DFT results

crystal & space group & case & method & remark & result \\
\hline
fluorinated wurtzite ZnO(10-10) with 11.9 F per nm² & - & Mo atom (bonded to 2 O and 2 Cl, and to O and F of the surface) of intact adsorbed MoO2Cl2, coverage 0.75 × 10¹⁴ cm⁻² & r²SCAN on r²SCAN+rVV10 geometries & the surface is metastable, as it has a lower form; partly dissociated, with a bond stretched by over 18%; at best metastable, as a reacted form is lower; a bond of the surface opens; less sure, as electrons probably drifted into a level that the hole pulls down & final-state Bader charge of Mo, including the core-hole charge 2.33 e; gain in QTAIM electron population of the adsorbate due to the core hole (exaggerates the charge transfer) 0.58 \\
molybdenite (molybdenum disulphide) & P6_3/mmc & complex of Se on the S site and Se on the S site, 2H polytype, at the measured lattice, charge 0, atom: Mo with 4 S at 2.40 Å and 2 Se at 2.51 Å, 2.5 Å from the defect & r2SCAN & - & Mo Bader charge q (ground state) 1.15 e; change in Mo Bader charge relative to the perfect crystal -0.09 e \\
orthorhombic iridium monosilicide & Pnma & vacancy-mediated Mo diffusion, substitutional on the Ir site, paired with an Ir vacancy, b < a < c setting & r2SCAN & - & Bader charge on Mo in the most stable configuration 0.61 e; m_Mo, lowest-energy state 0.75 Bohr magnetons; relaxation volume Ω_rel of the lowest-energy state -2.1 Å³; nearest molybdenum-silicon separation in the lowest-energy state 2.46 Å; nearest molybdenum-iridium separation in the lowest-energy state 2.74 Å \\
adsorbate-free Co (0001) facet & - & Mo atom (in C5MoO5; bonded to 5 C, and to 3 Co of the surface) of the adsorbed product of the step Mo(CO)6 → Mo(CO)5* + CO*, coverage 1.19 × 10¹⁴ cm⁻² & r²SCAN on r²SCAN+rVV10 geometries & the product may have lower forms & ground-state QTAIM charge of Mo 1.23 e; final-state Bader charge of Mo, including the core-hole charge 0.85 e; gain in QTAIM electron population of the adsorbate due to the core hole (exaggerates the charge transfer) 1.02 \\
single interstitial Mo atom in a-Ge2As3Se5 & - & charge state +1, ground-state site in each structural model, averaged over models & r2SCAN & a learned potential made the glass; the guest binds to a flaw of the glass in some cells & QB(Mo) 1.09 e; net spin moment 2 Bohr magnetons \\
(110) surface of molybdenum with a 2×1 superstructure of oxygen in threefold hollows at half-monolayer coverage & - & surface Mo atom (bonded to 2 O and 10 Mo, and to C of the adsorbate; 1.0 Å below the adsorbate-free surface's top heavy atom) beside reacted Hf(MeCp)2Me(OMe) (split into C13H17HfO (on Mo and O) and CH3 (on Mo)), coverage 0.55 × 10¹⁴ cm⁻² & r²SCAN on r²SCAN+rVV10 geometries & other products may be lower & ground-state QTAIM charge of Mo 0.69 e; final-state Bader charge of Mo, including the core-hole charge 0.23 e \\
single interstitial Mo atom in a-As2Se3 & - & charge state +1, ground-state site in each structural model, averaged over models & r2SCAN & a learned potential made the glass; the guest binds to a flaw of the glass in some cells & QB(Mo) 1.11 e; net spin moment 1 Bohr magnetons \\
single interstitial Mo atom in a-TeO2 & - & charge state +5, ground-state site in each structural model, averaged over models & r2SCAN & a learned potential made the glass & QB(Mo) 2.59 e; net spin moment 1 Bohr magnetons \\
cubic trinickel silicide & Pm-3m & vacancy-mediated Mo diffusion, on the Ni sublattice, in a pair with one Ni vacancy & r2SCAN & - & QTAIM (Bader) net atomic charge of Mo at the saddle point 0.65 e; magnetic moment of Mo at the transition state 0.42 Bohr magnetons; saddle-point relaxation volume 6.0 Å³; shortest Mo-Ni interatomic distance at the saddle point 2.43 Å; shortest Mo-Si interatomic distance at the saddle point 2.60 Å \\
cubic ruthenium aluminide & Pm-3m & vacancy-mediated Mo diffusion, initial configuration Mo on Ru site plus V(Ru), ground-state pair has Mo shifted to the Al site & r2SCAN & - & QTAIM (Bader) net atomic charge of Mo at the saddle point 0.50 e; magnetic moment of Mo at the transition state 0 Bohr magnetons; saddle-point relaxation volume 9.7 Å³; shortest Mo-Ru interatomic distance at the saddle point 2.35 Å; shortest Mo-Al interatomic distance at the saddle point 2.77 Å \\
adsorbate-free Cu (111) facet & - & Mo atom (in Cl3Mo; bonded to 3 Cl, and to 4 Cu of the surface) of the adsorbed product of the step MoCl4* → MoCl3* + Cl* (earlier: MoCl5 dissociates at its bond to Cl), coverage 1.14 × 10¹⁴ cm⁻² & r²SCAN on r²SCAN+rVV10 geometries & the product may have lower forms & ground-state QTAIM charge of Mo 1.22 e; final-state Bader charge of Mo, including the core-hole charge 0.95 e; ground-state local spin moment of Mo 2.24 Bohr magnetons; Mo atomic spin moment (core-hole state) 3.06 Bohr magnetons; gain in QTAIM electron population of the adsorbate due to the core hole (exaggerates the charge transfer) 1.19 \\